Simulation summary

Q: What does revTPSS give for Cs2TeSe2 (Cmc21) (remark: doubtful: it includes the strain energy of another functional's geometry)?
A: The energy of mixing from Cs2Te3 and Cs2Se3 in the Cc structure is -52.34 meV/atom.